Simulation summary

Si on B's site next to a vacancy of N in h-BN (P63/mmc) (at the measured lattice, charge -1, spin 1/2, about C2 symmetry, nucleus: N with 3 B at 1.40 to 1.44 Å, 2.76 Å from the atom with the most spin, mean of 2 alike) was studied in PBEsol on HSE06 geometries, where its isotropic hyperfine parameter A_iso of ¹⁴N equals 3.18 MHz, its ¹⁴N anisotropic hyperfine constant b (A∥ = a + 2b) equals 1.37 MHz, its ¹⁴N nuclear quadrupole coupling constant equals 0.75 MHz and its spin density integrated over the atom's Voronoi cell equals 0.022 electrons.

Within DD-PBE0 on HSE06 geometries, a Cd-on-Ga substitution next to a Zn-on-Ga substitution in wurtzite gallium(III) nitride (P6_3mc) (charge 0, spin 1, about C1 symmetry, nucleus: N with 3 Ga at 1.94 to 1.95 Å and 1 Cd at 2.23 Å, 3.57 Å from the atom with the most spin) is found to have an isotropic hyperfine parameter A_iso of ¹⁴N of 6.86 MHz, a ¹⁴N anisotropic hyperfine constant b (A∥ = a + 2b) of 9.86 MHz, a ¹⁴N nuclear quadrupole coupling constant of 2.54 MHz and a spin density integrated over the atom's Voronoi cell of 0.417 electrons.

A Mg-on-Al substitution next to a Zn-on-Al substitution in wurtzite aluminum nitride (P6_3mc) (charge -1, spin 1/2, about Cs symmetry, nucleus: N with 3 Al at 1.85 to 1.88 Å and 1 Zn at 1.99 Å, 3.2 Å from the atom with the most spin, mean of 2 alike) was studied in HSE06, where its isotropic hyperfine parameter A_iso of ¹⁴N equals 4.01 MHz, its ¹⁴N anisotropic hyperfine constant b (A∥ = a + 2b) equals 3.57 MHz, its ¹⁴N nuclear quadrupole coupling constant equals 0.96 MHz, its asymmetry parameter η equals 0.38, its spin density integrated over the atom's Voronoi cell equals 0.066 electrons and its local s-channel spin population (PAW-sphere projection) equals 0.002 electrons.